Calculated properties

- GaAs (space group F-43m) doped with 6.9×10²⁰ cm⁻³ Ca occupying 3.12% of the Ga sublattice, periodic array of neutral dopants, at the undoped r2SCAN lattice, site symmetry -43m: DFT (r2SCAN) (remark: not checked against measurements) mean nearest-neighbor distance of Ca 2.729 Å, displacement of Ca from the lattice site 0.00 Å, mean nearest-neighbor distance of the replaced atom in the undoped host 2.454 Å